1. freestanding (112)-oriented tetragonal ZrO2 (P42/nmc) thin film with a thickness of 8 cation layers, indexed on a 3.6 × 3.6 × 5.2 Å cell, in-plane lattice relaxed, with areas as cut, bare: r2SCAN+rVV10 (remark: not checked against measurements; the film left that phase as it relaxed, and what it became depends on the search) mean effective coordination number CN_eff for cation plane 1 from the top surface and its counterpart from the bottom surface 5.8, mean effective coordination number CN_eff for cation plane 2 from the top surface and its counterpart from the bottom surface 6.7, mean effective coordination number CN_eff for cation plane 3 from the top surface and its counterpart from the bottom surface 6.7, mean effective coordination number CN_eff for cation plane 4 from the top surface and its counterpart from the bottom surface 6.7
2. low-density non-crystalline InGaZnO4 (mass density 5.24 g/cm³), Ga atom (neighbours O at 1.84, 1.84 and 1.84 Å; H at 1.65 Å; nearest metal Zn at 2.87 Å; 1.65 Å from the defect) at an O vacancy holding one H (charge -1; as H on metal; the missing O was bonded to 1 In, 1 Ga and 1 Zn; nearest metals Ga at 1.8 Å, Zn at 2.1 Å, In at 2.3 Å, Zn at 2.9 Å and Zn at 3.2 Å): HSE06 ΔSCF on r2SCAN geometries (remark: not checked against measurements; a learned potential made the glass; it may ionize in a larger cell; metals trap two of the electrons, and in HSE06 such forms are almost never as stable as charge +1; without the cell's charged background, about 0.2 eV higher per unit of positive charge) Ga 2p chemical shift in binding energy, referenced to the average of all Ga sites in the defect-free film 0.12 eV
3. molybdenum phosphide (MoP) [P-6m2, No. 187], self-supporting film (orientation (0001), thickness 1.11 nm), 7 atomic layers, both faces Mo-terminated, with 5.5 H atoms/nm² adsorbed in an ordered layer on the top face, 300 K, current along [1-100]: r²SCAN (remark: not checked against measurements) ballistic conductance normalised to width 7.70 G₀/nm, ballistic electrical conductance divided by cross-section area 0.536 ×10¹⁵ S/m², per-area ballistic conductance ratio (G/A)/(G/A)_bulk 0.903, conductivity normalised by its bulk value at the same constant τ 0.445, ballistic conductance relative to the clean film along the same crystal direction 0.928
4. second intermediate formed during Si–N scission of Si(NH2)3-N(SiH3)2 (Si3N4 cluster model) by aqueous HF, 3 further explicit waters, etchant at 1 mol/L, associative path; at this point: adduct: B3LYP-D4/C-PCM Si–N distance to the leaving group 1.750 angstrom, internuclear separation R(Si–F) of the new bond 1.651 angstrom, entering group–reaction centre–leaving group bond angle 110 °
5. pre-reaction complex of the gas-phase oxidative addition Co(CH2CHCH2)(CO)2 + SiH2Cl2 → Co(CH2CHCH2)(SiH2Cl)Cl(CO)2, singlet: PW6B95-D3(BJ)//ωB97X-D3(BJ) (remark: not checked against measurements) H − H(separated reactants) at 298 K -38.4 kJ/mol
6. free-standing 2H-MoS2 monolayer with an B interstitial inside the layer: dielectric-dependent range-separated hybrid r2SCAN most positive stable charge state 1 e, most negative stable charge state -1 e
7. free-standing (001) slab of polar orthorhombic (Pca21) HfO2 with 6 cation layers, polar axis c, 1×2 cell, with 2 × (OH⁻ added on the positive face and H⁺ added on the negative face), doped with 1 Mg for Hf and 1 O vacancy per 52 Å² cell, dopants in the outermost cation layer at the polarization's positive face: PBEsol on r2SCAN+rVV10 geometries (remark: not checked against measurements) solution energy (taking up rock-salt MgO and giving off monoclinic HfO2) 0.298 eV per Mg
8. 180° domain wall on the (11-20) plane in wurtzite CuI, the armchair inversion boundary, at +3% biaxial strain across the polar axis: LDA on r2SCAN+rVV10 geometries (remark: not checked against measurements) DW energy 51.9 mJ/m², areal energy barrier for rigid domain-wall motion by one step 78.2 mJ/m²